First-principles data

Co₃Ni₃Cu₄ [No. 156] by DFT-r2SCAN (remark: doubtful) => spin polarization around the Fermi energy -54.94 %
AgMnSe2 [P-3m1], (11-20) surface, 3.8 Å film by DFT-r2SCAN => spin polarization around the Fermi energy 93.13 %, largest local magnetic moment (spin contribution) 4.041 μB
Co₂PtNi₃(0001) surface [No. 166], d_slab = 18.5 Å by DFT-HSE06 (remark: doubtful: the cells may be in different spin or electronic states, so their differences needn't come from the stated change) => spin polarization around the Fermi energy -21.30 %, largest local magnetic moment (spin contribution) 2.221 μB
NdTe, (001) slab, roughly 10 Å in thickness, outermost Nd sites occupied by La by DFT-PBEsol => spin polarization around the Fermi energy 69.49 %, largest local magnetic moment (spin contribution) 3.474 μB
Sr₂TiRuO₆ [No. 225], barium-on-strontium substitution, 1 of 8 replaced by DFT-PBEsol => spin polarization around the Fermi energy -47.39 %, total magnetization of the cell 7.987 μB, largest local magnetic moment (spin contribution) 1.139 μB
Mn2AgAl3 [P4/mmm], (110) surface, 7.8 Å film by DFT-PBEsol => spin polarization around the Fermi energy -12.66 %, largest local magnetic moment (spin contribution) 2.893 μB
TiBiSe2 [P-6m2], (11-20) surface, 3.5 Å film by DFT-r2SCAN (remark: doubtful) => spin polarization around the Fermi energy 47.84 %
CeCuOTe [P4/nmm], (100) surface, 8.1 Å film by DFT-PBEsol => spin polarization around the Fermi energy 94.43 %, largest local magnetic moment (spin contribution) 0.796 μB